Within PBE0-D3(BJ)//ωB97X-D3(BJ), the gas-phase dissociative electron attachment e⁻ + La(OH)2 → La(OH)⁻ + OH (remark: not checked against measurements) is found to have a thermodynamic energy threshold E_thr at 0 K of 4.63 eV.
the gas-phase ion-pair formation e⁻ + Ru(allyl)(cod) → Ru(allyl)⁻ + cod⁺ + e⁻ (cod: 1,5-cyclooctadiene) was studied in ωB97M-V//ωB97X-D3(BJ) (remark: not checked against measurements; a ground state's spin is unsure; spin-contaminated; lacks the spin-orbit correction), where its thermodynamic energy threshold E_thr at 0 K equals 11.19 eV.
dissociative electron attachment to gas-phase GeHI2 yielding GeHI⁻ + I was studied in B2GP-PLYP-D3(BJ)//ωB97X-D3(BJ) (remark: not checked against measurements), where its thermodynamic energy threshold E_thr at 0 K equals -0.01 eV.
the electron-attachment-induced cleavage of vapor-phase NbCl5 into neutral NbCl4 and the atomic chlorine anion was studied in ωB97M-V//ωB97X-D3(BJ) (remark: not checked against measurements), where its thermodynamic energy threshold E_thr at 0 K equals -0.86 eV.